Within r2SCAN, ordered BeSiP1.5Sb0.5 (C2) is found to have a cell volume per atom of 18.4 Å³ per atom.
Within r2SCAN, La3N2S (C2/m) is found to have a cell volume per atom of 20.8 Å³ per atom.
Al3PAs2 (I-4m2) ((001) biaxial strain, ε = +1%) was studied in PET-MAD-S 1.6 (machine-learned potential), where its cell volume per atom equals 22.3 Å³ per atom.
the Mo-W-Ru-Ni compound Mo2WRu3Ni6 (C2/m) ((001) biaxial strain, ε = -2.4%) was studied in HISS, where its cell volume per atom equals 11.8 Å³ per atom.